Q: What does r²SCAN give for Ag₂HgSiS₄ [I4̄2m]?
A: The atomic volume is 22.4 Å³/atom.

Q: What does r²SCAN give for TiV₆Cr [Pm3̄]?
A: The atomic volume is 13.8 Å³/atom.